We ran r2SCAN on HSE06 geometries on the Rh$_{\mathrm{i}}$ defect in diamond cubic elemental silicon (charge 0, spin 1/2, about C2v symmetry, nucleus: Si with 4 Si at 2.34 to 2.39 Å and 1 Rh at 2.50 Å, 2.5 Å from the atom with the most spin, mean of 2 alike) (remark: sensitive to the k-mesh; the isotropic part lacks core polarization) and found that its ²⁹Si Fermi contact term is -17.7 MHz and its b(²⁹Si) (A∥ = a + 2b) is -8.31 MHz. We ran r2SCAN on HSE06 geometries on a vacancy of Si next to interstitial O in 4H-SiC (P63mc) (4H polytype, charge +1, spin 1/2, on the hexagonal site of Si, about Cs symmetry, nucleus: Si with 4 C at 1.87 to 1.90 Å, 4.57 Å from the atom with the most spin, mean of 2 alike) (remark: a lower, rearranged state exists; the isotropic part lacks core polarization) and found that its ²⁹Si Fermi contact term is -10.7 MHz and its b(²⁹Si) (A∥ = a + 2b) is -1.35 MHz. When the Y$_{\mathrm{Si}}$ defect in β-trisilicon tetranitride (charge -2, spin 1/2, about Cs symmetry, nucleus: Si with 4 N at 1.62 to 1.76 Å, 3.07 Å from the atom with the most spin, mean of 2 alike) is calculated with r2SCAN on HSE06 geometries (remark: this charge is never the stable one; the isotropic part lacks core polarization), the ²⁹Si Fermi contact term is -61.0 MHz and the b(²⁹Si) (A∥ = a + 2b) is -2.58 MHz. When the O$_{\mathrm{N}}$ defect in sinoite (disilicon dinitride oxide) (charge 0, spin 1/2, about C1 symmetry, nucleus: Si with 1 O at 1.62 Å and 2 N at 1.75 Å, with the most spin) is calculated with r2SCAN on HSE06 geometries (remark: this charge is never the stable one; the isotropic part lacks core polarization), the ²⁹Si Fermi contact term is -999 MHz and the b(²⁹Si) (A∥ = a + 2b) is -59.2 MHz. We ran DD-PBE0 on HSE06 geometries on a Vac$_{\mathrm{Ge}}$-Vac$_{\mathrm{Si}}$ pair in zinc-blende SiGe (an ordered alloy, charge -1, spin 1/2, about C1 symmetry, nucleus: Si with 4 Ge at 2.39 to 2.42 Å, 2.39 Å from the atom with the most spin) (remark: the ground state is unsure; sensitive to the k-mesh; the isotropic part lacks core polarization) and found that its ²⁹Si Fermi contact term is -15.0 MHz and its b(²⁹Si) (A∥ = a + 2b) is -4.37 MHz. We ran DD-PBE0 on HSE06 geometries on F on O's site next to F on O's site in α-quartz SiO2 (P3221) (charge +1, spin 1/2, about C1 symmetry, nucleus: Si with 3 O at 1.59 to 1.60 Å, with the most spin) (remark: this charge is never the stable one; the isotropic part lacks core polarization) and found that its ²⁹Si Fermi contact term is -520 MHz and its b(²⁹Si) (A∥ = a + 2b) is -37.5 MHz.